{"formula": "α-cristobalite SiO₂(101) terminated by 4.9 non-geminal single silanol groups per nm²", "case": "reaction O-MoCl4* + H2S → O-MoCl3(SH)* + HCl (co-reactant's ligand exchange; following O-H* + MoCl5 → O-MoCl4* + HCl; the grafted Mo is bonded to one O of the surface), 1.63 nm² cell", "xc": "transition-state theory on HSE06-D3(BJ)//r2SCAN+rVV10 with a ωB97M-V cluster correction", "remark": "r2SCAN+rVV10 missed its lab check on barriers; the products lie above the transition state", "lg(r/s⁻¹) per free surface site, gas → TS, 1 Torr, 100 °C": 0.0, "lg(r/s⁻¹) per free surface site, gas → TS, 1 Torr, 200 °C": 0.3, "lg(r/s⁻¹) per free surface site, gas → TS, 1 Torr, 300 °C": 0.5, "lg(r/s⁻¹) per free surface site, gas → TS, 1 Torr, 400 °C": 0.7, "log10 of the rate constant in s⁻¹ from the adsorbed state at 100 °C": 3.4, "log10 of the rate constant in s⁻¹ from the adsorbed state at 200 °C": 5.4}
{"formula": "β-Si₃N₄ (0001) slab with 6.0 surface NH₂ and 6.0 surface NH per square nanometer", "case": "etch step (*N)SiF3 + H2O(g) → *NH + SiF3(OH)(g) (H2O breaking the last Si-N back bond; once the site has reacted with 2 HF; the site also has a dative bond), 1.50 nm² cell", "xc": "transition-state theory on r2SCAN+rVV10", "remark": "this method missed its lab check on barriers; the reference surface relaxed to a lower form", "log10 of the pseudo-first-order rate constant in s⁻¹ per free site, from the gas at 1 Torr and 25 °C": -7.3, "log10 of the pseudo-first-order rate constant in s⁻¹ per free site, from the gas at 1 Torr and 250 °C": -3.6, "log10 of the pseudo-first-order rate constant in s⁻¹ per free site, from the gas at 1 Torr and 600 °C": -1.6, "log10 of the rate constant (s⁻¹) from the adsorbed state at 25 °C": -5.7, "log10 of the rate constant (s⁻¹) from the adsorbed state at 250 °C": 1.7, "log10 of the rate constant (s⁻¹) from the adsorbed state at 600 °C": 5.7}
{"formula": "otherwise clean GaAs(001)-β2(2×4) surface", "case": "reaction H2(g) + Cl* → H* + HCl(g) (exchange with a surface group; the molecule's H atom bonds to the surface group's Cl atom, and the rest of the molecule stays on the surface) at a surface Ga atom at the trench's edge, a neighbouring As bears H, 2.55 nm² cell", "xc": "transition-state theory on ωB97M-V//r2SCAN+rVV10", "remark": "not checked against measurements", "lg(r/s⁻¹) per free surface site, gas → TS, 1 Torr, 400 °C": -7.7, "lg(r/s⁻¹) per free surface site, gas → TS, 1 Torr, 550 °C": -5.6, "lg(r/s⁻¹) per free surface site, gas → TS, 1 Torr, 700 °C": -4.1}
{"formula": "Si(100)-(2×1) passivated with one H per dimer atom (two per dimer)", "case": "etch step H2O2(g) → H2O (near the surface, with no covalent bond to it) + O (on its neighbour Si and the site's own Si), with the surface's Si-Si (the named bond) parted (the first reaction of H2O2 near the Si-Si back bond of (*Si)SiF3; once the site has reacted with 2 HF), 1.18 nm² cell", "xc": "transition-state theory on HSE06-D3(BJ)//r2SCAN+rVV10 with a CCSD(T) cluster correction", "remark": "r2SCAN+rVV10 missed its lab check on barriers; another bond may react more easily", "log10 of the pseudo-first-order rate constant in s⁻¹ per free site, from the gas at 1 Torr and 25 °C": -9.1, "log10 of the pseudo-first-order rate constant in s⁻¹ per free site, from the gas at 1 Torr and 250 °C": -4.5, "log10 of the pseudo-first-order rate constant in s⁻¹ per free site, from the gas at 1 Torr and 600 °C": -1.9, "log10 of the rate constant (s⁻¹) from the adsorbed state at 25 °C": -3.1, "log10 of the rate constant (s⁻¹) from the adsorbed state at 250 °C": 3.2, "log10 of the rate constant (s⁻¹) from the adsorbed state at 600 °C": 6.6}
{"formula": "Cl-passivated Si(001)-(2×1)", "case": "reaction GeH4(g) + Cl* → GeH3* + HCl(g) (exchange with a surface group; the two bonds swap partners) at a surface Ge atom next to Ge, 2.36 nm² cell", "xc": "transition-state theory on r2SCAN+rVV10", "remark": "not checked against measurements", "lg(r/s⁻¹) per free surface site, gas → TS, 1 Torr, 400 °C": -7.5, "lg(r/s⁻¹) per free surface site, gas → TS, 1 Torr, 600 °C": -5.0, "lg(r/s⁻¹) per free surface site, gas → TS, 1 Torr, 800 °C": -3.4, "lg(r/s⁻¹) per free surface site, gas → TS, 1 Torr, 1000 °C": -2.3}
{"formula": "4H-SiC(0001), with one OH on each top Si atom", "case": "reaction O-H* + HfCl4 → O-HfCl3* + HCl (first ligand exchange), 0.98 nm² cell", "xc": "transition-state theory on RPBE//r2SCAN+rVV10", "remark": "r2SCAN+rVV10 missed its lab check on barriers; on the hexagonally stacked one of this polytype's two terraces", "lg(r/s⁻¹) per free surface site, gas → TS, 1 Torr, 400 °C": -8.1}
{"formula": "clean Ge(001)-2×1", "case": "reaction Si3H8(g) → SiH(SiH3)2* + H* (dissociative adsorption) at the two atoms of one dimer (bare Ge and bare Ge), 2.56 nm² cell", "xc": "transition-state theory on rev-vdW-DF2//r2SCAN+rVV10", "remark": "r2SCAN+rVV10 missed its lab check on barriers", "lg(r/s⁻¹) per free surface site, gas → TS, 1 Torr, 300 °C": 0.5, "lg(r/s⁻¹) per free surface site, gas → TS, 1 Torr, 400 °C": 0.4, "lg(r/s⁻¹) per free surface site, gas → TS, 1 Torr, 500 °C": 0.3, "log10 of the rate constant in s⁻¹ from the adsorbed state at 300 °C": 7.6, "log10 of the rate constant in s⁻¹ from the adsorbed state at 400 °C": 8.3, "log10 of the rate constant in s⁻¹ from the adsorbed state at 500 °C": 8.8}